1. aminated monoclinic HfO2(001) (bridging NH2: 3.8 nm⁻², bridging OH: 3.8 nm⁻²), surface Hf atom (bonded to 5 O and N, and to F of the adsorbate; 1.3 Å below the adsorbate-free surface's top heavy atom) beside reacted NF3 (split into F2N (on N) and F (on Hf)), surface concentration Γ = 0.95 nm⁻²: r²SCAN ΔSCF on r²SCAN+rVV10 geometries (remark: its lab check passed, but had no case like this; the surface is metastable, as it has a lower form; other products may be lower; less sure for a transition metal in a compound) Hf 4f7/2 BE shift from the substrate signal 0.12 eV, initial-state contribution to the Hf 4f7/2 core-level shift relative to the substrate peak -0.08 eV, final-state (screening) contribution to the Hf 4f7/2 binding energy shift from the substrate line 0.20 eV